formula; case; method; remark; (+2/+1) charge transition level above the a-InGaZn4O7 VBM [eV]
V_O near the a-Al2O3/a-InGaZn4O7 interface; 0.2 Å into the a-Al2O3 from interface 1; TASK; "one site in one model; one charge is only metastable; a nearby site is lower; a lower state of another sort isn't counted; a lower structure may be missing; the same calculation in HSE06 missed its lab check"; 2.36